DFT results

When SnFeRuZr [F-43m] is calculated with AM05, the heat of formation is -0.44 eV/atom.
We ran r2SCAN on La2S2Se [Immm] and found that its bulk elastic modulus is 50 GPa.
When ordered Ba0.25Sr0.75O [Pm-3m] (under 2 GPa pressure) is calculated with r2SCAN, the atomic volume is 18.0 Å3/atom.
When PdNi3O4 [Fmmm] is calculated with r2SCAN, the average distance between Ni and its 4 nearest neighbours is 1.878 Å.
We ran HSE06 on Ir7Ta [Fm-3m] and found that its bulk elastic modulus is 376 GPa.
We ran PET-OMAD-S (machine-learned potential) on Mo2Si3C5 [R3m] and found that its atomic volume is 11.2 Å3/atom.
When TiHfGe2O8 [I-4] is calculated with HSE06, the calculated VBM–CBM gap is 4.33 eV.
When galena (lead(II) sulfide) [Fm-3m] is calculated with r2SCAN+rVV10, the highest Gamma-point phonon wavenumber of the calculated cell is 100.8 cm-1.
When AlGa11 [Cm] is calculated with PET-OMAD-S (machine-learned potential), the elastic-constant Debye temperature TD is 248.1 K.
When PdKCsBr4 [I-4m2] is calculated with PBEsol, the direction-averaged hole mass mh (harmonic mean) is 3.020 m_e, the arithmetic mean of the Voigt and Reuss shear moduli is 5.59 GPa, the E_VRH is 14.22 GPa, the highest Gamma-point phonon wavenumber of the calculated cell is 254.5 cm-1, the mixing energy relative to Cs2PdBr4 and K2PdBr4 in the I4/mmm structure is 14.63 meV per atom and the Poisson's ratio νH in the Hill approximation is 0.272.
When BaLu2O4 [Cmcm] is calculated with HSE06, the calculated Eg (direct) is 4.465 eV.
When potassium germyl [R3m] is calculated with PBEsol, the atomic volume is 15.8 Å3/atom.
We ran HSEsol on NiAlGe [F-43m] (+2.4% uniaxial strain along [110]) and found that its lowest zone-center optical phonon frequency (negative if imaginary) is 204.2 cm-1.
We ran MACE-MPA-0 (machine-learned potential) on ZnMg4S2TeSe2 [Cm] and found that its atomic volume is 26.2 Å3/atom.
We ran HSE06 on GaRuSr2O6 [Fm-3m] (remark: not the ground state) and found that its CBM effective mass is 1.12 m_e.
We ran r2SCAN on ZnZrMg [P4/nmm] ((001) plane strained biaxially by +3.6%) and found that its εzz (z normal to the (001) plane) is -6.704 %.
We ran MS0 on Hg2SnRb2Te4 [C2/m] (remark: doubtful: the gap is so narrow that the bands may be inverted) and found that its CBM effective mass is 0.30 m_e.
When Hf3TeSe [Cmcm] is calculated with SCAN+rVV10, the heat of formation is -0.82 eV/atom.
When Ag2SiS3 [C2/c] is calculated with HISS, the calculated Eg (direct) is 2.702 eV.
We ran LDA on CsLiTe [P-6m2] and found that its CBM effective mass is 0.27 m_e.
We ran r2SCAN on GaPd2Sr [R-3m] and found that its mass per unit volume is 6.992 g cm⁻³, its mean distance to the closest neighbouring atom is 2.723 Å, its unit cell dimension a is 4.380 Å, its c-axis lattice parameter is 15.88 Å and its ⟨dNN⟩ (Ga site, 6-fold coordination) is 2.579 Å.
When 2H-silicon carbide [P63mc] (+1.5% shear deformation between [1-100] and [11-20]) is calculated with GFN1-xTB (tight binding), the strain energy Es is 1.091 meV per atom and the τ is 2.059 GPa.
When ordered Sc0.6Al0.4N [C2/m] is calculated with PBEsol (remark: doubtful), the CBM effective mass is 0.32 m_e.
We ran r2SCAN+D4 on K3NaTe2 [P-4m2] (remark: doubtful: it includes the strain energy of another functional's geometry) and found that its heat of formation is -1.15 eV/atom.
We ran SG4 on Co4NbTa3Ge4 [P-43m] and found that its atomic volume is 15.0 Å3/atom.
We ran MACE-MPA-0 (machine-learned potential) on Sr2CdTeO6 [Fm-3m] and found that its heat of formation is -2.05 eV/atom.
We ran LDA (VWN) on TiTa2Mo3 [Cmm2] and found that its DOS within ~0.2 eV of EF is 1.050 states/eV per atom.
When barium tetrafluorostannate [Amm2] is calculated with PBEsol, the atomic volume is 18.6 Å3/atom.
When IrNi [Pmmn] is calculated with AM05 (remark: without LO-TO splitting), the top zone-centre optical mode is 265 cm-1.
We ran HSE06 on ordered Ga0.5Al0.5O [R-3m] (remark: without LO-TO splitting) and found that its top zone-centre optical mode is 731 cm-1.
We ran r2SCAN on wurtzite Si0.5Ge0.5 [P63mc] and found that its calculated Eg (direct) is 0.781 eV.
We ran PET-OMat-S (machine-learned potential) on ordered Sn0.5Ge0.125Si0.375 [Pmm2] and found that its atomic volume is 28.3 Å3/atom.